Simulation summary

Task: estimate the MACE-MPA-0 (machine-learned potential) result for BaZn2Si2O7 (Cmcm).
Answer: heat of formation -2.61 eV per atom

Task: estimate the vdW-DF-cx result for a neutral niobium-site vacancy (site 3 of 4) in Nb7Mo (P4/mmm, #123) (supercell of 32 atoms).
Answer: density of states N(E) averaged over approximately E_F ± 0.4 eV 1.210 states/eV per atom

Task: estimate the DD-RSH-CAM result for a neutral iodine-site vacancy (next to 2 K, 3 Rb and 1 Tl) in Rb2KTlI4 (P2/m, #10) (supercell of 32 atoms).
Answer: calculated largest gap near E_F 3.299 eV, calculated energy gap between occupied and unoccupied states 1.796 eV, total spin moment per cell 1 μB and largest on-site spin moment 0.236 μB

Task: estimate the r2SCAN result for Pt substituting for Co (12-fold site) in Co21B6Sn2 (Fm-3m) (1 in 21).
Answer: density of states N(E) averaged over approximately E_F ± 0.4 eV 0.880 states/eV per atom, spin polarization near the Fermi level -51.33 %, total spin moment per cell 25.69 μB and largest on-site spin moment 1.673 μB

Task: estimate the optPBE-vdW result for α-Ti.
Answer: density of states N(E) averaged over approximately E_F ± 0.4 eV 1.356 states/eV per atom

Task: estimate the PBEsol result for the CoCu5Al (11-20) surface (R3m, #160) (5.1 Å thick film).
Answer: calculated band-gap energy 0.00 eV

Task: estimate the r2SCAN result for ZrSnS2Te2 (P3m1, #156).
Answer: density of states N(E) averaged over approximately E_F ± 0.4 eV 0.313 states/eV per atom

Q: What does r2SCAN give for HfCu4Zn4 (I4/mmm, #139)?
A: The average volume per atom is 13.7 A^3/atom.